flat-constrained layered hexagonal Al0.67Sc0.33N with 8.33% As substitution on the anion sublattice, relaxed lattice parameters and positions (zero stress), one Al32Sc16N44As4 SQS, no configurational averaging
functional: DFT-PBEsol
remark: not checked against measurements
energy difference from the wurtzite phase, E − E_wurtzite: 162.6 meV per formula unit

GaN in the flat-layer P6_3/mmc-type hexagonal structure (planarity imposed), 4.17% of cation sites occupied by Fe, relaxed lattice parameters and positions (zero stress), one Ga46Fe2N48 SQS, no configurational averaging
functional: DFT-r2SCAN
remark: not checked against measurements
energy difference from the wurtzite phase, E − E_wurtzite: 476.1 meV per formula unit